Computed values

formula  symmetry  system  method  remark  result
perovskite polymorph of LaAlO3  -  I4/mcm phase, (001) film, biaxial strain of -1%  HSE06 on r2SCAN+rVV10 geometries  not checked against measurements  computed band gap 4.81 eV
MoOF3(ads) on O-precovered Mo(110) with an O areal density of 10.7 × 10^14 cm⁻²  -  cell cross-section 1.12 nm^2  r2SCAN+rVV10//rev-vdW-DF2  the same calculation in rev-vdW-DF2 missed its lab check on clean surfaces; the layer rearranges into a higher form than its reference, and a lower one may exist; the layer has a lower arrangement that the search missed  adsorption energy (negative if bound) -2.98 eV; change in adsorption energy from the clean surface (positive if weaker) 1.57 eV
single interstitial Mo atom in a-W2N  -  inserted into the largest voids, then relaxed, average over sites  PBEsol on r2SCAN geometries  not checked against measurements; a learned potential made the glass; the glass settled further at some sites  solution energy (against bulk Mo) 0.40 eV
gas-phase reaction IrCp(CO)(NCMe) → IrCp(NCMe) + CO  -  NCMe: acetonitrile  a collision-limit estimate on ωB97M-V//PBE0-D3(BJ)  not checked against measurements  log10 of an upper bound on the high-pressure rate constant in s⁻¹ (200 °C) -9.2; log10 of an upper bound on the high-pressure rate constant in s⁻¹ (300 °C) -4.4; log10 of an upper bound on the high-pressure rate constant in s⁻¹ (400 °C) -0.9
gaseous SiH3(iPr-amd)  -  name: (N,N'-diisopropylacetamidinato)silane  PBE0-D3(BJ)//ωB97X-D3(BJ)  not checked against measurements  vertical ionization energy 7.76 eV; adiabatic ionization energy (the cation is rearranged) 6.87 eV
amorphous In-Ga-Zn-O (In:Ga:Zn = 4:2:3)  -  O atom (bonded to 1 In and 2 Ga; to 1 In, 2 Ga and 1 Zn without the defect; 3.47 Å from the defect) at interstitial H (charge -1; as H on metal; nearest metals In at 1.8 Å, In at 2.0 Å, Ga at 2.8 Å, Zn at 3.3 Å and Zn at 3.4 Å)  LAK on r2SCAN geometries  such values missed their lab check; a learned potential made the glass; usually not the lowest form at this charge; includes a lasting rearrangement of the glass  quadrupole coupling C_Q of ¹⁷O -2.99 MHz
gas-phase ion-pair formation e⁻ + ZnEt(NEtMe) → ZnEt⁻ + NEtMe⁺ (rearranged) + e⁻  -  -  r2SCAN-D4//ωB97X-D3(BJ)  not checked against measurements  thermochemical threshold energy at 0 K 7.43 eV
the reaction SiClCH3* → CH3* + SiCl* on Ni(111)  -  -  RPBE//rev-vdW-DF2  not checked against measurements  reaction energy (each species adsorbed separately) 0.28 eV
e + H2CN → N + CH2+ + 2e (dissociative ionization, gas phase)  -  parent molecule: methaniminyl radical  PBE0-D3(BJ)//ωB97X-D3(BJ)  not checked against measurements  thermochemical threshold energy at 0 K 16.91 eV
InGaZnO4  P2/m  W on In's site next to a vacancy of In, Ga and Zn ordered in rows, charge +2, spin 1, on the In site with 6 O at a mean 2.19 Å and the In site with 6 O at a mean 2.19 Å, about C2 symmetry, nucleus: Ga with 5 O at 1.87 to 2.21 Å, 3.83 Å from the atom with the most spin, mean of 2 alike  HSE06  the isotropic part lacks core polarization  isotropic ⁶⁹Ga hyperfine coupling a -3.24 MHz; axial ⁶⁹Ga hyperfine coupling b (A∥ = a + 2b) 0.19 MHz
α-quartz SiO2  P3221  interstitial N, charge -2, spin 1/2, about C1 symmetry, nucleus: Si with 4 O at 1.58 to 1.63 Å, 4.13 Å from the atom with the most spin  DD-PBE0 on HSE06 geometries  this charge is never the stable one  net spin on the atom (in its Voronoi cell) 0.000 electrons
C adsorbed on free-standing single-layer 2H-WSe2  -  -  HSE06  the same atoms are lower as another defect; such sites, shapes and spins missed their lab check  height of the C atom above the sheet's outer atomic plane (charge +1) 0.04 Å; Bader charge of the C atom (charge +1) -0.91 e; net spin moment (charge 0) 2 μB; distance from the C atom to its nearest neighbour, Se (charge 0) 1.93 Å; Bader charge of the C atom (charge 0) -0.90 e; net spin moment (charge -1) 1 μB
Sc + Zn system (two neutral atoms in free space)  -  head-on impact, CM-frame energies, lowest electronic state obtained  scalar-relativistic MP2  not checked against measurements  distance of closest approach (at 1 eV) 2.321 Å; distance of closest approach (at 3 eV) 1.937 Å; distance of closest approach (at 10 eV) 1.566 Å; distance of closest approach (at 30 eV) 1.256 Å; distance of closest approach (at 100 eV) 0.967 Å; distance of closest approach (at 300 eV) 0.725 Å
Ge-Te bond breaking by HBr(aq) in GeTe modeled as a GeH2(OH)-TeGeH3 cluster  -  direct reaction with 1 M pre-associated etchant without forming an adduct, 3 extra explicit solvent waters  PBE0-D3(BJ)/SMD//B3LYP-D4  this method missed its lab check; the vibrations don't confirm a saddle  Gibbs energy barrier at 25 °C (largest rise from the reactants or any minimum reached first) 58.2 kJ/mol; log10 of the Eyring rate per bond in s⁻¹ (25 °C, 1 mol/L of preassociated etchant) 2.6
N-substituted 2H-WS2 (P63/mmc, 2.08% of S replaced, N_N = 7.7×10²⁰ cm⁻³)  -  bulk layered host at its undoped r2SCAN+rVV10 lattice constants, regularly spaced neutral dopants, without spin-orbit effects  LAK on r2SCAN+rVV10 geometries  not checked against measurements  Fermi level below the valence band edge (undoped host with as many holes in rigid bands) 0.437 eV; density of states at the Fermi level (undoped host with as many holes in rigid bands) 3e+21 per eV per cm³
(411) twin boundary in θ-CuAl2  -  -  r2SCAN  -  radius of the largest interstitial hole, to the nearest nucleus 2.26 Å
C14 Ru2Sc  -  geometry optimized at the r²SCAN level  HSE06  -  ballistic conductance per area (across the (0001) plane) 0.880 ×10¹⁵ S/m²; ballistic conductance per area (across the (10-10) plane) 0.515 ×10¹⁵ S/m²; ballistic conductance per area (across the (11-20) plane) 0.531 ×10¹⁵ S/m²; ballistic conductance per area (across the (10-11) plane) 0.646 ×10¹⁵ S/m²
hexagonal La2O3  #164  aluminum atom occupying a lanthanum lattice site, energetically preferred configuration in each charge state  r2SCAN  not checked against measurements  transition level above valence band (0/-1) 4.04 eV; pressure coefficient of the transition level's height above the valence band (0/-1) 10 meV/GPa; pressure coefficient of the transition level's depth below the conduction band (0/-1) -8 meV/GPa
gas-phase reaction MoOF4 + Si(OOH)(OSiH3)3 → Mo(OOSi(OSiH3)3)(OH)F4  -  second reactant: a molecular model of a hydroperoxide; surface modeled: silica  transition-state theory with Eckart tunneling on PBE0-D3(BJ)//ωB97X-D3(BJ)  not checked against measurements; another of the model's groups binds in the highest saddle, which may lie too low  log10 of the rate constant in cm³ molecule⁻¹ s⁻¹ (100 °C, high-pressure limit) -27.7; log10 of the rate constant in cm³ molecule⁻¹ s⁻¹ (200 °C, high-pressure limit) -25.5; log10 of the rate constant in cm³ molecule⁻¹ s⁻¹ (300 °C, high-pressure limit) -24.0; log10 of the rate constant in cm³ molecule⁻¹ s⁻¹ (400 °C, high-pressure limit) -22.9
CH3O(ads) → HCHO(ads) + H(ads) on CoAl(110) with mixed Al/Co termination  -  -  harmonic transition-state theory on r2SCAN+rVV10//rev-vdW-DF2  the same calculation in rev-vdW-DF2 missed its lab check on barriers; the slab's lower magnetic state isn't used  log10 of the forward rate constant in s⁻¹ (200 °C) 5.3; log10 of the forward rate constant in s⁻¹ (300 °C) 6.7; log10 of the forward rate constant in s⁻¹ (400 °C) 7.6; log10 of the backward rate constant in s⁻¹ (300 °C, per site at unit coverages) 3.1
an isolated pair of neutral O and Sb atoms  -  lowest electronic state found, relative to the separate atoms  scalar-relativistic ωB97M-V  not checked against measurements  interaction energy (1.1 Å apart) 39.76 eV; interaction energy (1.2 Å apart) 21.49 eV; interaction energy (1.3 Å apart) 10.10 eV; interaction energy (1.4 Å apart) 3.238 eV; interaction energy (1.5 Å apart) -0.720 eV; interaction energy (1.6 Å apart) -2.836 eV
the gas-phase dissociative ionization e⁻ + GaH2(OH) → GaH2 + OH⁺ + 2 e⁻  -  -  ωB97M-V//ωB97X-D3(BJ)  not checked against measurements  thermochemical threshold energy at 0 K 17.53 eV
an isolated pair of neutral In and Cs atoms  -  lowest electronic state found, relative to the separate atoms  scalar-relativistic r2SCAN  not checked against measurements  interaction energy (1.4 Å apart) 63.49 eV; interaction energy (1.5 Å apart) 44.74 eV; interaction energy (1.6 Å apart) 31.76 eV; interaction energy (1.8 Å apart) 16.13 eV; interaction energy (2 Å apart) 8.140 eV; interaction energy (2.2 Å apart) 3.954 eV
thermal ALD of Ru on Ru(10-15) from Ru(EtCp)2, then O2  -  doses: 10 Pa for 2 s then 100 Pa for 10 s, with 5 s purges  a mean-field microkinetic model on optB88-vdW//rev-vdW-DF2 (worse than guessing on published processes)  this model missed its lab check; every site acts as a step edge in the model; the precursor already loosens a ligand as it lands; the model has no sink for the precursor's carbon, so any that stays limits growth; saturation is unsure, as dense layers rebuild the surface; no growth of Ru, with solid RuO2 favoured; that may be false, as this functional puts deposition too far uphill  net Ru growth per cycle (100 °C) 0.00 atoms/nm²
bare Mo(110) versus α-cristobalite SiO2(101) with 4.9 Si-H per nm²  -  initial uptake of MoCl5 with no inhibitor, precursor partial pressure 10 Pa  transition-state theory on rev-vdW-DF2//r2SCAN+rVV10 (no better than guessing on published processes)  this method missed its lab check on sticking probabilities; first steps on ideal surfaces, not a film's selectivity; the limits are for a further step that takes 1 s or no time; this approach missed its lab check on selectivity; uptake on Mo(110) may be too high  lower limit of log10 of the uptake rate on Mo(110) over that on H-terminated cristobalite (250 °C) 10; lower limit of log10 of the uptake rate on Mo(110) over that on H-terminated cristobalite (400 °C) 8.8; lower limit of log10 of the uptake rate on Mo(110) over that on H-terminated cristobalite (550 °C) 8; upper limit of log10 of the uptake rate on Mo(110) over that on H-terminated cristobalite (250 °C) 14.5; upper limit of log10 of the uptake rate on Mo(110) over that on H-terminated cristobalite (400 °C) 12.3; upper limit of log10 of the uptake rate on Mo(110) over that on H-terminated cristobalite (550 °C) 10.9
dissociation of adsorbed Nb(CH3)2Cl into Nb(CH3)2* and Cl* on Si-terminated NbSi2(10-12)  -  -  harmonic transition-state theory on r2SCAN+rVV10//rev-vdW-DF2  the same calculation in rev-vdW-DF2 missed its lab check on barriers; a bond is so stretched that an adsorbate may be little more than its pieces  log10 of the backward rate constant in s⁻¹ (300 °C, per site at unit coverages) 7.5
OSiO(ads) → SiO(ads) + O(ads) on the Rh(211) surface  -  -  RPBE//rev-vdW-DF2  -  activation barrier from the adsorbed reactant 1.46 eV
gaseous SnCl3(OSiMe3)  -  name: trichloro(trimethylsiloxo)tin  ωB97M-V//ωB97X-D3(BJ)  -  Cl 3p share of the extra electron's orbital in the relaxed anion 44 %; Sn 5s share of the extra electron's orbital in the relaxed anion 34 %; Sn 5p share of the extra electron's orbital in the relaxed anion 15 %; root-mean-square radius of the extra electron's orbital in the relaxed anion 2.3 Å
O + Se system (two neutral atoms in free space)  -  lowest state found, referenced to the free atoms  scalar-relativistic Hartree-Fock  not checked against measurements  interaction energy (1 Å apart) 36.94 eV; interaction energy (1.1 Å apart) 18.98 eV; interaction energy (1.2 Å apart) 8.715 eV; interaction energy (1.3 Å apart) 3.073 eV; interaction energy (1.4 Å apart) 0.190 eV; interaction energy (1.5 Å apart) -1.053 eV
adsorbed CCCHCHCHCO on Cu(111)  -  -  r2SCAN+rVV10//rev-vdW-DF2  the same calculation in rev-vdW-DF2 missed its lab check  formation energy (against CH4(g), H2O(g) and H2(g)) 10.76 eV
gas-phase ion-pair formation e⁻ + InMe3(NCMe) → InMe3⁻ + MeCN⁺ + e⁻  -  NCMe: acetonitrile  B2GP-PLYP-D3(BJ)//ωB97X-D3(BJ)  not checked against measurements  thermochemical threshold energy at 0 K 12.35 eV
clean W(110)  -  reaction Hf(OtBu)4 → C16H35HfO4* + H* (by C-H scission; Hf(OtBu)4 = tetrakis(tert-butoxo)hafnium) at a full inhibitor layer of (dimethylamino)trimethylsilane (bound by SiMe3(NMe2) → SiC5H14N* + ½ H2; 2.0 per nm²), 1.48 nm² slab cell, gas phase at 10 Pa  transition-state theory on optB88-vdW//r2SCAN+rVV10  not checked against measurements; assumes that the H is carried off; with estimated vibrations  log10 of the net rate per site in s⁻¹, ignoring competing reactions (150 °C) -15.8; log10 of the net rate per site in s⁻¹, ignoring competing reactions (250 °C) -14.2; log10 of the net rate per site in s⁻¹, ignoring competing reactions (350 °C) -13.0